{"compound": "the gas-phase reaction Hf(OMe)3(OtBu) → Hf(OMe)3 + OtBu", "method": "a collision-limit estimate on ωB97M-V//PBE0-D3(BJ)", "remark": "not checked against measurements", "log10(k∞,max/s⁻¹) at 200 °C": -33.5, "log10(k∞,max/s⁻¹) at 300 °C": -23.9, "log10(k∞,max/s⁻¹) at 400 °C": -17.1}
{"compound": "the gas-phase reaction PH2(NEtMe) → PH + HNEtMe", "method": "r2SCAN-D4//PBE0-D3(BJ)", "remark": "not checked against measurements", "enthalpy change of the reaction at 298 K [kJ/mol]": 198.6}
{"compound": "Ni(CH2CHCH2) adsorbed on Ni-terminated δ-Ni2Si(100) (axes b < a < c)", "method": "RPBE//rev-vdW-DF2", "remark": "the same calculation in rev-vdW-DF2 missed its lab check", "formation energy w.r.t. Ni(s) + CH4(g) + H2(g) [eV]": 2.97}
{"compound": "wurtzite AlN with Mg on 8.33% of the cation sites and Sn on 8.33% of the cation sites", "system": "stress-free, one quasi-random Al40Mg4Sn4N48 cell", "method": "PBEsol", "low-frequency dielectric constant for E ⊥ c, clamped cell": 8.77, "static k value along c at fixed strain": 10.67}
{"compound": "dissociative electron ionisation of an isolated C2HF molecule into C2F⁺, atomic hydrogen and 2 outgoing electrons", "system": "parent molecule: fluoroacetylene", "method": "ωB97M-V//ωB97X-D3(BJ)", "minimum energy thermochemically required for the reaction at 0 K [eV]": 16.68}
{"compound": "HfN", "space_group": "Fm-3m, no. 225", "system": "V_N–O complex, O next to 6 Hf", "method": "r2SCAN", "remark": "not checked against measurements", "binding energy Eb between the vacancy and the O interstitial (zero-point vibrations omitted, positive if binding is favourable) [eV]": 3.41, "vacancy trapping energy of interstitial oxygen with zero-point correction (positive when trapping is favorable) [eV]": 3.48}
{"compound": "gas-phase reaction Al(Me-amd)(C2H5)2 → Al(Me-amd)(C2H5) + C2H5", "system": "Me-amd: N,N'-dimethylacetamidinate", "method": "RPBE//PBE0-D3(BJ)", "remark": "not checked against measurements", "molar reaction enthalpy at 298 K [kJ/mol]": 277.3}
{"compound": "pristine Mo(110)", "system": "ordered monolayer of the carboxylic acid C13H10O2 (R-COOH → RCOO* + ½ H2, R = biphenyl-4-yl), 4.09 molecules per nm², 2 per cell", "method": "optB88-vdW on rev-vdW-DF2 geometries", "remark": "not checked against measurements; a carboxylate has bent over, and binds through its carbon too", "energy change per molecule on reaction of the gas with the uncoated surface (negative if energy is released) [eV]": -3.18}
{"compound": "MoN", "space_group": "Pnma, no. 62", "method": "r2SCAN", "average Bader atomic charge, Mo [e]": 1.48, "average Bader atomic charge, N [e]": -1.48}
{"compound": "amorphous SiO2 surface at a coverage of 4.1 Si-CH3 groups per nm²", "system": "C atom (in a molecule with no bond to the surface; bonded to 2 H and 2 C; one of 2 alike) of intact adsorbed BuPO3H2, coverage 0.69 per nm²", "method": "r2SCAN ΔSCF on r2SCAN+rVV10 geometries", "remark": "its lab check passed, but had no case like this; one small patch, and a learned potential made the glass", "C 1s XPS binding energy referred to the vacuum level of the surface before adsorption and calibrated to a single measured peak [eV]": 289.81}
{"compound": "interstitial H in amorphous InGaZnO4 (cooled at 270 K/ps)", "system": "168-atom sample no. 2", "method": "HISS", "remark": "a learned potential made the glass; not checked against measurements", "Ec − E(+1/-1) between the ground-state sites of the two charge states (q = -1: hydride only) [eV]": -0.48, "E_CBM − ε(+1/-1), each charge state in its own ground-state site [eV]": -0.17}
{"compound": "indium zinc oxide (amorphous, 1 In per 2 Zn)", "system": "In atom (bonded to 5 O; 2.93 Å from the defect) at interstitial H (charge +1; as a hydroxyl; nearest metals Zn at 2.3 Å, In at 2.6 Å, In at 2.8 Å, In at 2.9 Å and Zn at 3.2 Å)", "method": "r2SCAN", "remark": "such values missed their lab check, which had only other elements; a learned potential made the glass", "¹¹⁵In quadrupole coupling C_Q (eQV_zz/h) [MHz]": -82, "EFG tensor asymmetry": 0.86}